Computed values

[r²SCAN+SOC] HfRh3Ge2 (space group P6_3/mmc), (10-10) surface, 11.0 Å thick film: average DOS within approximately ±0.2 eV of the Fermi level = 0.368 states/eV per atom
[HSE] Mo2RuCu (space group P4mm), (110) surface, 6.7 Å thick film: average DOS within approximately ±0.2 eV of the Fermi level = 0.760 states/eV per atom
[r²SCAN+SOC] Ti3W (space group Cmcm), (001) surface, 8.8 Å thick film: average DOS within approximately ±0.2 eV of the Fermi level = 1.286 states/eV per atom
[GGA-PBEsol] Mg3RhAg2, (101) film, thickness: approx. 9 Å, indexing: ordered cell, substitution: Au for outermost Ag: average DOS within approximately ±0.2 eV of the Fermi level = 0.389 states/eV per atom
[r²SCAN+D3(BJ)-ATM] Ti6In2N (space group P-3m1): average DOS within approximately ±0.2 eV of the Fermi level = 1.065 states/eV per atom
[r²SCAN] RuIr8 (space group I4/mmm), (110) surface, 17.2 Å thick film: average DOS within approximately ±0.2 eV of the Fermi level = 0.871 states/eV per atom
[WC] Sr5Ca2 (space group C2/c), (001) surface, 10.6 Å thick film: average DOS within approximately ±0.2 eV of the Fermi level = 1.179 states/eV per atom
[SOGGA] Co2In3 (space group P-3m1): average DOS within approximately ±0.2 eV of the Fermi level = 0.988 states/eV per atom, near-EF spin polarization = -35.45 %, maximum local spin moment = 0.462 μB
[GGA-PBEsol] rock salt zirconium nitride: average DOS within approximately ±0.2 eV of the Fermi level = 0.326 states/eV per atom, mean carrier speed at the Fermi energy = 10.33 10⁵ m/s
[GGA-PBEsol] Sc2FePt (space group P4/mmm), (110) surface, 11.2 Å thick film: average DOS within approximately ±0.2 eV of the Fermi level = 0.941 states/eV per atom, near-EF spin polarization = -50.60 %, maximum local spin moment = 2.026 μB
[GGA-PBEsol] MoPt2 (space group Immm), (100) surface, 9.6 Å thick film: average DOS within approximately ±0.2 eV of the Fermi level = 0.627 states/eV per atom
[GGA-PBEsol] Sn2MnTe4 (space group C2/m), (100) surface, 13.5 Å thick film: average DOS within approximately ±0.2 eV of the Fermi level = 0.420 states/eV per atom, near-EF spin polarization = 28.73 %, maximum local spin moment = 3.690 μB
[WC] Mg4La2AuAg (space group Amm2), (110) surface, 4.0 Å thick film (remark: doubtful): average DOS within approximately ±0.2 eV of the Fermi level = 0.839 states/eV per atom
[GGA-PBEsol] CuSn2 (space group Pnma), (100) surface, 5.3 Å film (remark: doubtful): average DOS within approximately ±0.2 eV of the Fermi level = 0.493 states/eV per atom
[r²SCAN+D3(BJ)] Hf2VS6 (space group R-3): average DOS within approximately ±0.2 eV of the Fermi level = 0.363 states/eV per atom, near-EF spin polarization = 91.82 %, maximum local spin moment = 1.194 μB
[HSE] TaPt2Si3, (010) film, about 9 Å thick (on the ordered crystal's own axes), with V for the outermost Ta: average DOS within approximately ±0.2 eV of the Fermi level = 0.244 states/eV per atom